[GGA-PBEsol] ZnCdSi2O6 (space group Cm), -1.5% biaxial strain in the (010) plane: hole eff. mass (directional harmonic avg.) = 0.881 m₀, energy relative to the unstrained structure = 6.025 meV per atom, mean in-plane stress σ∥ (positive = tensile) = -6.472 GPa
[GFN1-xTB (tight binding)] rock salt AgCl, +2.4% biaxial strain in the (111) plane: theoretical Eg (direct) = 3.111 eV [observed: unstrained AgCl (Fm-3m): smallest direct gap 5.15 eV]
[GGA-PBE] GeSi7 (space group #160): theoretical Eg (direct) = 1.329 eV
[GFN1-xTB (tight binding)] β-HgCu2I4, +2.4% uniaxial strain along [110], other dimensions held: hole eff. mass (directional harmonic avg.) = 1.584 m₀, energy relative to the unstrained structure = 2.116 meV per atom, σ (uniaxial, tension positive) = 0.822 GPa